DFT results

| compound | case | functional | E_elec(S = 3/2) − E_elec(S = 1/2) [eV] |
|---|---|---|---|
| gaseous Co(acac)(C2H4)⁻ | doublet, anion of: (acetylacetonato)(ethylene)cobalt | ωB97M-V//ωB97X-D3(BJ) | 0.33 |